Simulation summary

| Crystal | Symmetry | Case | Functional | Result |
|---|---|---|---|---|
| tetragonal Ir1 O2 | P4_2/mnm | Sn substituting for Ir | r2SCAN | Sn Bader charge 2.61 e; local magnetic moment on Sn 0 Bohr magnetons; defect relaxation volume 4.4 Å^3; nearest Sn–O separation 2.01 Å |
| wurtzite GaN | P6_3mc | Sn substituting for Ga complexed with Al substituting for Ga, charge +1, atom: Sn with 4 N at 2.04 to 2.05 Å, part of the defect | r2SCAN | ground-state q_Bader(Sn) 2.00 e |
| WC | P-6m2 | Sn migration by the vacancy mechanism, on C's site, paired with a vacancy of C | r2SCAN | Bader charge of Sn in the lowest-energy configuration -0.16 e; μ(Sn) in the lowest-energy state 0 Bohr magnetons; ΔV_rel (ground state) 18.9 Å^3; closest Sn-W contact in the lowest-energy structure 2.42 Å; closest Sn-C contact in the lowest-energy structure 2.95 Å |
| cubic Hf1 N1 | Fm-3m | interstitial Sn (Sn_i) diffusion | r2SCAN | Bader atomic charge of tin in the transition-state configuration -0.17 e; Sn magnetic moment at the saddle point 0 Bohr magnetons; relaxation volume ΔV_rel at the transition state 38.4 Å^3; minimum Sn-N distance at the transition state 2.08 Å; minimum Sn-Hf distance at the transition state 2.40 Å |